DFT-PBE run on Sr2TiMnO6 [Fm-3m], +2.4% biaxial strain in the (001) plane finished: magnetic moment per atom = 0.30 Bohr magnetons per atom